Calculated properties

interstitial Cu in amorphous SiOCN containing 11% H, mean over cells' lowest sites | PBEsol on r2SCAN geometries (remark: not checked against measurements; the glass is a bond-switching model) | transition level above valence band (+1/0) 2.23 eV | transition level above valence band (0/-1) 2.33 eV
an adatom of Fe on free-standing monolayer phosphorene | r2SCAN+rVV10 (remark: depends on the cell's size; the same atoms are lower as another defect; such values missed their lab check) | transition level above valence band (0/-1) 1.31 eV | transition level below conduction band (0/-1) -0.28 eV | transition level relative to the vacuum level (0/-1) -3.88 eV
α-quartz GeO2 in P3121, Mg on Ge's site | DD-RSH-CAM (remark: the host's gap may be too wide) | transition level above valence band (-1/-2) 4.95 eV | transition level below conduction band (-1/-2) 3.72 eV
InGaZnO4 (IGZO) in P2/m, manganese incorporated on the gallium sublattice, with its cations ordered, net spin 3 μB at charge +1 and 4 μB at charge 0 | HSE06 | transition level above valence band (+1/0) 1.05 eV | transition level below conduction band (+1/0) 1.97 eV
monoclinic zirconia, rhenium incorporated on the zirconium sublattice, net spin 2 μB at charge -1 and 1 μB at charge -2, in a metastable form at charge -1 | r²SCAN (remark: one charge is never the lowest (negative U); the spin is unsure; this method missed its lab check) | transition level above valence band (-1/-2) 3.98 eV | transition level below conduction band (-1/-2) 0.17 eV
YAG (YAG), titanium incorporated on the aluminum sublattice, on the 16a site with 6 O neighbours at a mean 1.92 Å | DD-RSH-CAM (remark: less sure for a partly filled d or f shell; the host's gap may be too wide; this method missed its lab check) | transition level above valence band (+1/0) 4.97 eV | transition level below conduction band (+1/0) 3.12 eV
monoclinic HfO2 in P21/c, Mo on Hf's site, net spin 1 μB at charge -3 and 0 μB at charge -4, in a metastable form at charge -3 | HSE06 (remark: one charge is never the lowest (negative U)) | transition level above valence band (-3/-4) 5.59 eV | transition level below conduction band (-3/-4) 0.13 eV
GaAs (gallium arsenide), platinum interstitial | G0W0 from r2SCAN + r2SCAN relaxation energies (remark: a lower state may be missing; spin-orbit coupling matters here, and is left out; less sure for a partly filled d or f shell; not converged with the cell's size; not checked against measurements) | transition level above valence band (+1/0) 0.13 eV
wurtzite InN in P63mc, C on In's site | HSE06 + a hydrogenic model with r2SCAN's band mass (remark: an unsure finite-size correction; this method missed its lab check) | transition level above valence band (+1/0) 0.68 eV | transition level below conduction band (+1/0) 0.00 eV
interstitial N inside the layer in free-standing monolayer ZrNCl (β) | rev-vdW-DF2 (remark: such values missed their lab check) | transition level above valence band (+2/+1) -0.56 eV | transition level below conduction band (+2/+1) 2.47 eV | transition level relative to the vacuum level (+2/+1) -7.43 eV | transition level above valence band (+1/-1) 0.81 eV | transition level below conduction band (+1/-1) 1.10 eV | transition level relative to the vacuum level (+1/-1) -6.07 eV
Sc on W's site in free-standing monolayer 2H-WSe2 | dielectric-dependent range-separated hybrid r2SCAN (remark: such values missed their lab check) | transition level above valence band (+1/0) 0.19 eV | transition level below conduction band (+1/0) 2.39 eV | transition level relative to the vacuum level (+1/0) -5.58 eV | transition level above valence band (0/-1) 1.18 eV | transition level below conduction band (0/-1) 1.40 eV | transition level relative to the vacuum level (0/-1) -4.59 eV
V_Sn in free-standing phosphorene-like (puckered) monolayer SnS | dielectric-dependent range-separated hybrid r2SCAN (remark: an unsure charge correction; such values missed their lab check) | transition level above valence band (+2/0) 0.53 eV | transition level below conduction band (+2/0) 2.56 eV | transition level relative to the vacuum level (+2/0) -5.15 eV